Computed values

[r²SCAN] diffusion of the pair of substitutional Cl and a vacancy on Co sites along the coincidence interface of Si-terminated CoSi2(111) with Si-terminated 3C-SiC(111), 9:13 surface unit cells, twist angle 13.9°, in-plane strain in SiC of 1.5% and 1.5% (remark: this method missed its lab check; an idealized interface): segregation energy of the defect from the CoSi₂ lattice interior (negative = trapped at the boundary) = -2.60 eV
[r²SCAN] diffusion of the pair of substitutional P and a vacancy on Si sites along the Σ11 (113)[1-10] symmetric tilt grain boundary in fluorite CoSi2 (remark: not checked against measurements): segregation energy of the defect from the CoSi₂ lattice interior (negative = trapped at the boundary) = -1.55 eV